LAK predicts that CaMg3Be4Si8P16 in #1 has an enthalpy of formation of -0.43 eV per atom. DFT (r2SCAN) predicts that BaSi5BO2N7 in #1 has an enthalpy of formation of -1.67 eV per atom. DFT (r2SCAN) predicts that Zr10Te11 in #160 has an enthalpy of formation of -1.02 eV per atom. DFT (r2SCAN) gives TiNi2Hg in #51 an enthalpy of formation of -0.16 eV per atom. DFT (r2SCAN) predicts that Co2Ni2Ga in #139 has an enthalpy of formation of -0.12 eV per atom. optB86b-vdW gives Ta5Se2 in #139 an enthalpy of formation of -0.40 eV per atom. hybrid DFT (HSE06) gives Al2Si2O7 in C2/c an enthalpy of formation of -3.02 eV per atom. In experiments on Al2Si2O7 (metakaolinite), the formation enthalpy is -792.7 kcal/mol (298 K). DFT (r2SCAN) gives Sc4Ru7As6 in #229 an enthalpy of formation of -0.87 eV per atom. DFT-PBEsol gives NbSn3 in P42/mnm an enthalpy of formation of -0.10 eV per atom. hybrid DFT (HSE06) predicts that CdZn2Ga4Ge3N10 in P21 has an enthalpy of formation of -0.30 eV per atom. r²SCAN+rVV10 predicts that AgMg2GaSe4 in #31 has an enthalpy of formation of -0.98 eV per atom. r²SCAN+rVV10 predicts that SmTe2I in #63 has an enthalpy of formation of -1.12 eV per atom. DFT (r2SCAN) gives Fe24TeS47 in #6 an enthalpy of formation of -0.49 eV per atom. DFT (r2SCAN) gives CuTiTaO5 in Pnma an enthalpy of formation of -2.62 eV per atom. r²SCAN+rVV10 predicts that TlSc13Te20 in #12 has an enthalpy of formation of -1.36 eV per atom. DFT (r2SCAN) gives Mo7TcGe8Si8 in #107 an enthalpy of formation of -0.27 eV per atom.